Simulation summary

With HSE06 + SOC, we obtain for p-type conduction in RbMnO₄ (Pnma) (remark: The holes are so heavy that they may hop rather than move in bands, which the calculation assumes) a Seebeck coefficient (1e+18 cm⁻³ doping, 600 K) of 831 uV/K, a Seebeck coefficient (1e+19 cm⁻³ doping, 600 K) of 632 uV/K, a Seebeck coefficient (1e+20 cm⁻³ doping, 600 K) of 434 uV/K and a Seebeck coefficient (1e+21 cm⁻³ doping, 600 K) of 239 uV/K.

With HSE06 + SOC, we obtain for mobile electrons in Al₂CO (R3̄m) a Seebeck coefficient (1e+18 cm⁻³ doping, 900 K) of -491 uV/K, a Seebeck coefficient (1e+19 cm⁻³ doping, 900 K) of -296 uV/K and a Seebeck coefficient (1e+20 cm⁻³ doping, 900 K) of -123 uV/K.